Calculated properties

InGaZnO₄ (amorphous, low density, 5.53 g/cm³), Zn atom (bonded to 4 O; 3.82 Å from the defect) at an O vacancy holding two H (charge +2; as one H on metal and a hydroxyl; the missing O was bonded to 3 In and 1 Ga; nearest metals Ga at 1.9 Å, In at 2.3 Å, In at 2.4 Å, In at 2.6 Å and In at 3.5 Å) by HSE06 on r2SCAN geometries (remark: such values missed their lab check; a learned potential made the glass; includes a lasting rearrangement of the glass; the sign means little, as η is near 1) → C_Q(⁶⁷Zn) -44.7 MHz